| Crystal | Space group | System | Theory | Remark | Result |
|---|---|---|---|---|---|
| monoclinic zirconia | - | As_O, on the O site with 4 Zr neighbours at a mean 2.21 Å, net spin 0 μB at charge +5 and 1 μB at charge +4, in a metastable form at charge +5 | HSE06 | it has rearranged away from the named sites; one charge is never the lowest (negative U); an unsure charge correction; one vibration describes it poorly; such values missed their lab check | Huang Rhys factor (charge +5, from the geometry of charge +4) 56; effective phonon energy (charge +5, along the +5/+4 configuration coordinate) 26 meV; Huang Rhys factor (charge +4, from the geometry of charge +5) 100; effective phonon energy (charge +4, along the +5/+4 configuration coordinate) 24 meV |
| alpha-alumina | R-3c, #167 | W_Al, net spin 0 μB at charge -3 and 1 μB at charge -4 | r2SCAN | one charge is never the lowest (negative U); a lower electronic state was found; an unsure charge correction; one vibration describes it poorly; a lower state was found; such values missed their lab check | Huang Rhys factor (charge -3, from the geometry of charge -4) 38; effective phonon energy (charge -3, along the -3/-4 configuration coordinate) 41 meV; effective phonon energy (charge -4, along the -3/-4 configuration coordinate) 45 meV |